Computed values

Compound; System; Theory; Remark; Result
amorphous In-Ga oxide (In:Ga = 1:5); "Ga atom (bonded to 5 O; 3.07 Å from the defect) at an O vacancy holding one H (charge -1; as H on metal; the missing O was bonded to 1 In and 2 Ga; nearest metals Ga at 1.7 Å, In at 1.9 Å, Ga at 2.1 Å, Ga at 3.1 Å and Ga at 3.6 Å)"; DFT-r2SCAN; "such values missed their lab check; a learned potential made the glass; metals trap two of the electrons, and in HSE06 such forms are almost never as stable as charge +1"; "quadrupole coupling C_Q of ⁷¹Ga -18.2 MHz; field-gradient asymmetry η 0.58"
a-Ga-Zn-O (cation ratio Ga:Zn = 5:1); "Ga atom (bonded to 5 O; 2.95 Å from the defect) at interstitial H (charge -1; as H on metal; nearest metals Ga at 1.6 Å, Zn at 2.2 Å, Zn at 2.8 Å, Ga at 2.9 Å and Ga at 3.0 Å)"; HSE06 on r2SCAN geometries; "such values missed their lab check; a learned potential made the glass; usually not the lowest form at this charge; the sign means little, as η is near 1"; quadrupole coupling C_Q of ⁷¹Ga -7.4 MHz
Ga2O3 in the amorphous state; "Ga atom (bonded to 5 O; 3.25 Å from the defect) at interstitial H (charge -1; as H on metal; nearest metals Ga at 1.5 Å, Ga at 2.5 Å, Ga at 2.8 Å, Ga at 3.0 Å and Ga at 3.2 Å)"; LAK on r2SCAN geometries; "such values missed their lab check; a learned potential made the glass; usually not the lowest form at this charge; includes a lasting rearrangement of the glass"; quadrupole coupling C_Q of ⁷¹Ga 17.8 MHz
amorphous oxide with a metal composition of In:Ga:Zn = 1:4:1; "Ga atom (bonded to 4 O; to 5 O without the defect; 3.53 Å from the defect) at an O vacancy holding two H (charge 0; as two H on metals; the missing O was bonded to 2 Ga and 1 Zn; nearest metals Ga at 1.8 Å, Ga at 2.4 Å, Zn at 2.6 Å, Ga at 3.0 Å and Ga at 3.6 Å)"; HSE06 on r2SCAN geometries; "such values missed their lab check; a learned potential made the glass; includes a lasting rearrangement of the glass"; quadrupole coupling C_Q of ⁷¹Ga -27.4 MHz